First-principles data

| crystal | case | functional | remark | electric flux density D at mid-thickness of the film [μC/cm²] |
|---|---|---|---|---|
| shorted Al₀.₈₆B₀.₁₄N thin-film capacitor (wurtzite structure, (0001) orientation) with MoN(0001) electrodes terminated by nitrogen | thickness 8 cation layers, zigzag-chain ordering of the minority cation, MoN in the NiAs structure strained to the film's in-plane lattice, single domain, abrupt interfaces | r2SCAN+rVV10 | not checked against measurements; the electrode is strained by up to 6.4%; an electrode reconstructed; sensitive to spin | 129.9 |